Simulation summary

| Formula | System | Method | Remark | Maximum Mg recoil energy in the slab [eV] | Maximum O recoil energy in the slab [eV] |
|---|---|---|---|---|---|
| clean MgO(100) | one impact of a neutral 35 eV Ar atom, incident along the normal, on a line that passes 1.09 Å from O at the top and 1.11 Å from Mg at the top, slab at 0 K | r²SCAN molecular dynamics | the total energy wasn't well conserved; one trajectory, not a mean | 9.16 | 6.39 |